With ωB97M-V/SMD//B3LYP-D4 with no outer waters, we obtain for [TeO2(C2H3O2)(OH)3]²⁻ in aqueous solution (octahedral, singlet, ligand bound by 1 carboxyl O; ligand, in any protonation state: acetate) a WBI of the Te–O bond to the ligand's carboxyl group of 0.24, a Wiberg bond index for Te–O(oxido) of 0.90, a minimum tellurium–hydroxide Wiberg bond index of 0.52 and a max. WBI(Te–OH) of 0.58.